First-principles data

| formula | space group | theory | result |
|---|---|---|---|
| potassium lutetium oxide KLuO2 | P63/mmc, no. 194 | PBEsol | elastic constant C13 34.58 GPa; elastic constant C33 166.8 GPa; elastic constant C44 35.30 GPa; Poisson's ratio (Hill average) 0.246; longitudinal speed of sound in a polycrystal 4.963 km/s; transverse speed of sound in a polycrystal 2.879 km/s |
| CoAuAgSn2 intermetallic | P3m1, no. 156 | PBEsol | elastic constant C13 86.05 GPa; elastic constant C33 139.6 GPa; elastic constant C44 28.05 GPa; largest spin moment on one atom 0.136 μB; Poisson's ratio (Hill average) 0.409; longitudinal speed of sound in a polycrystal 3.568 km/s |
| FeCoNi4 | P3m1 | PBEsol | elastic constant C13 120.3 GPa; elastic constant C33 419.4 GPa; elastic constant C44 72.21 GPa; largest spin moment on one atom 2.382 μB; Poisson's ratio (Hill average) 0.316 |
| TaIr intermetallic | I41/amd, no. 141 | PBEsol | elastic constant C13 221.6 GPa; elastic constant C33 396.8 GPa; elastic constant C44 112.9 GPa; Poisson's ratio (Hill average) 0.349; longitudinal speed of sound in a polycrystal 4.670 km/s; transverse speed of sound in a polycrystal 2.251 km/s |